Calculated properties

F2 O6 P2 Zr1 [No. 164], ε_biax = +2% in the (0001) plane
functional: HSE06+D3(BJ)
remark: without LO-TO splitting
highest phonon wavenumber at q = 0 (without LO–TO splitting): 1151 1/cm

As2 Bi1 Ca4 Cu4 Sb1 [No. 44]
functional: optB88-vdW
average volume per atom: 22.7 Å³ per atom

ScO [P63/mmc]
functional: r2SCAN
basal-plane resistivity due to electron-phonon scattering at room temperature: 63.01 μΩ·cm
phonon contribution to the c-axis resistivity at room temperature: 14.52 μΩ·cm
EPC constant λ: 0.480
electron mean free path λ (300 K): 4.767 nm

F8 Mg1 Nb1 O2 V1 [No. 8], under uniaxial strain of +2.4% in the [100] direction
functional: HSE06+D3(BJ)
average volume per atom: 14.9 Å³ per atom

Br2 I4 In1 Na2 Sc1 [No. 2]
functional: PBEsol
static dielectric constant: 12.3

Al2 Mg1 S3 Se1 [No. 8]
functional: PBEsol
calculated E_gap: 2.39 eV

TiTaMo2 [Pmmm]
functional: EAM (force field)
bulk modulus B: 202 GPa

K2 Na1 Sb1 [No. 216]
functional: PET-OMat-S (machine-learned potential)
longitudinal acoustic velocity (polycrystalline average): 2.945 km/s
v_t (polycrystal): 1.493 km/s
Debye temperature derived from elastic moduli: 153.2 K

Bi1 Cs1 Te2 [No. 160]
functional: vdW-DF3-opt1
calculated lowest direct band-gap energy E_dir: 1.280 eV

Cu2InGaS4 [I-4]
functional: PET-OMAD-S (machine-learned potential)
G_VRH: 27.21 GPa
polycrystalline Young's modulus (Hill): 73.07 GPa
highest zone-center phonon frequency of the computed cell: 334.4 1/cm
energy of mixing ΔE_mix (reference states: CuInS₂ and CuGaS₂, both in space group I4̄2d): 3.347 meV per atom
ν (Hill average): 0.343
longitudinal acoustic velocity (polycrystalline average): 4.928 km/s

Al1 Bi1 Ca2 O6 [No. 87]
functional: HSE06
average volume per atom: 11.7 Å³ per atom

SiGe4C [P3m1]
functional: PET-OMat-S (machine-learned potential)
average volume per atom: 19.2 Å³ per atom

La5 Na1 S8 [No. 82]
functional: PBEsol
lowest zone-center optical phonon frequency (negative if imaginary): 86.64 1/cm
orientationally averaged electronic relative permittivity ε_r,∞: 8.047
polarization-averaged long-wavelength refractive index: 2.837
refractive index difference n_e − n_o: 0.013

SrYZn2Ga2 [P-3m1]
functional: LDA
density of states within about 0.2 eV of the Fermi energy: 0.378 states/eV per atom

Ag1 Cu6 Pt1 [No. 123]
functional: LDA
calculated E_gap: 0.00 eV

Ga1 N3 Sc2 [No. 139]
functional: r2SCAN
average volume per atom: 10.9 Å³ per atom

PbHg2MgTe4 [I-4], on the lattice of CdHg2MgTe4
functional: HSE06
calculated E_gap: 1.32 eV

C6 Mo1 Si5 [No. 156]
functional: MACE-MPA-0 (machine-learned potential)
E_form: -0.14 eV per atom

ordered K₀.₅Na₀.₅TlSi [No. 99]
functional: PET-OMat-S (machine-learned potential)
elastic tensor component C44: 6.07 GPa
ν (Hill average): 0.352
longitudinal acoustic velocity (polycrystalline average): 2.593 km/s
v_t (polycrystal): 1.238 km/s
Debye temperature derived from elastic moduli: 134.6 K

Cd4 Pb1 S1 Te4 [No. 160]
functional: BLYP+D3(BJ)
calculated lowest direct band-gap energy E_dir: 0.434 eV

HgCdSTe [R3m]
functional: r2SCAN
E_form: -0.40 eV per atom

Al3 Co2 Ta1 [No. 65]
functional: HSE06
density of states within about 0.2 eV of the Fermi energy: 0.450 states/eV per atom

Al1 In2 La1 Zn1 [No. 119]
functional: PBEsol
ρ_0 × λ (∥ c): 27.57 10⁻¹⁶ Ω m²

P2 Si1 Sr1 [No. 122]
functional: PET-OMat-S (machine-learned potential)
bulk modulus B: 52 GPa